Computed values

formula, symmetry, case, functional, remark, result
lithium bismuth sulfide LiBiS2, P3m1, -, r2SCAN, -, density 4.94 g/cc; energy relative to competing phases 6 meV per atom; cohesive energy 3.29 eV per atom
infinite-layer CaCuO2, -, start: r²SCAN, spin-polarised G0W0 from r2SCAN, -, energy of the lowest unoccupied d state above the CBM (G0W0 from r2SCAN) 0.00 eV
cobalt rhodium oxide Co4Rh2O9, P-3c1, -, r2SCAN, -, shear modulus 143 GPa; Young modulus 364 GPa
LaCu2CmO4, R-3m, "temperature: 300, grain: 50", HSE06, without scattering by spins, "maximum directional lattice thermal conductivity κ_lat at T = 300 K (BTE with HSE06 force constants) 13.61 W/(m K); isotopically pure mean κL at 300 K (HSE06, BTE) 10.67 W/(m K); HSE06 lattice thermal conductivity in the a direction at 300 K from the phonon BTE 9.17 W/(m K); lattice contribution to the thermal conductivity along b at 300 K (Boltzmann transport, HSE06 hybrid functional) 9.17 W/(m K); c-axis κl at T = 300 K obtained by solving the BTE at the HSE06 level 13.61 W/(m K)"